Simulation summary

At the HSE06 level, an adatom of Zn on free-standing monolayer 2H-WS2 (remark: such sites, shapes and spins missed their lab check) shows a height of the Zn atom above the sheet's outer atomic plane (charge 0) of 3.56 Å and a Bader charge of the Zn atom (charge 0) of 0.03 e.